Calculated properties

Formula, Space group, Case, Theory, Result
Nb2V3Al, R-3m, "+2.4% biaxial strain in the (11-20) plane, other dimensions held", DFT-LDA, average DOS within approximately ±0.2 eV of the Fermi level 1.121 states/eV per atom
tetragonal Cu4LaRh2, "I4/mmm, #139", -, DFT (PBEsol), "C33 246.8 GPa; C44 44.65 GPa; Poisson's ratio (Voigt–Reuss–Hill average) 0.353; speed of sound (longitudinal, polycrystalline) 4.784 km/s; polycrystalline transverse sound velocity 2.281 km/s; Debye temperature from elastic wave velocities 311.0 K"
orthorhombic CuInNi, "Imma, #74", on the lattice of NiAuIn, r2SCAN+rVV10, average DOS within approximately ±0.2 eV of the Fermi level 0.425 states/eV per atom; max. atomic spin moment ms 0.000 Bohr magnetons
Li2BaCaP2, P-3m1, -, DFT-LDA, "C13 31.02 GPa; C33 81.46 GPa; C44 40.83 GPa; Poisson's ratio (Voigt–Reuss–Hill average) 0.204; speed of sound (longitudinal, polycrystalline) 5.520 km/s; polycrystalline transverse sound velocity 3.364 km/s"
trigonal Au2SrYZn2, "P-3m1, #164", -, DFT-LDA, calculated band gap Eg 0.00 eV
hexagonal AgHfIn, "P63/mmc, #194", -, r2SCAN-L, calculated band gap Eg 0.00 eV
tetragonal CaMgSe2, "P4/mmm, #123", -, vdW-DF-C09, calculated band gap Eg 1.44 eV
monoclinic BePbSn2Te4, "P2/m, #10", -, DFT (PBEsol), Debye temperature from elastic wave velocities 201.5 K